First-principles data

We ran rev-vdW-DF2//r²SCAN+rVV10 on the reaction C(CH3)3* → H* + CH2C(CH3)2(g) (β-hydride elimination; the group's β H atom goes to a surface Ge atom that is two bonds from its site) at the two atoms of one dimer (Ge-C(CH3)3 and Ge-H) on Ge monolayer on Si(001)-(2×1), bare except at the reaction site (2.36 nm² cell) (remark: not checked against measurements; a spin crossing wasn't calculated; a state with two lone dangling bonds may have a lower, spin-polarized form) and found that its activation barrier is 1.78 eV, its reverse activation barrier measured from the adsorbed final state is 0.93 eV and its overall reaction barrier, maximum energy rise from any state to a subsequent state, including product desorption is 1.94 eV.
We ran RPBE//r²SCAN+rVV10 on the etch step (*O)2SiF2 + HCl(g) + H2O(g) → (*O)SiClF2 + *OH + H2O(g) (HCl breaking the Si-O back bond, with H2O as the proton's relay; once the site has reacted with 1 HF) on OH-covered amorphous SiO2 (4.1 nm⁻²) (at a site where one Si atom starts bonded to F at 1.57, F at 1.58, O at 1.59, O at 1.61 Å, 1.45 nm² cell) (remark: r2SCAN+rVV10 missed its lab check on barriers; one patch of a glass that a learned potential made; one site of one small amorphous model; the surface is metastable, as it has a lower form) and found that its activation energy Ea, referenced to the adsorbed state is 1.12 eV, its ETS − E_separated reactants is 0.71 eV, its reverse reaction barrier with the products still adsorbed is 0.70 eV and its overall activation energy with desorption included, taken as the largest climb from any state to a later one is 1.12 eV.
When the reaction Si-H* + Ru(PhEt)(Et-chd) → Si-Ru(PhEt)(Et-chd·H)* (Ru(PhEt)(Et-chd) = (1-ethyl-1,4-cyclohexadiene)(ethylbenzene)ruthenium) on dimerized Si(100)-(2×1) surface saturated with one H atom per dimer atom (1.18 nm² cell) is calculated with HSE06-D3(BJ)//r²SCAN+rVV10 (remark: r2SCAN+rVV10 missed its lab check on barriers; a lower path may exist; crowded by its periodic images), the activation energy Ea referenced to the adsorbed state is 1.28 eV and the energy of the transition state with respect to the separated reactants is 0.49 eV.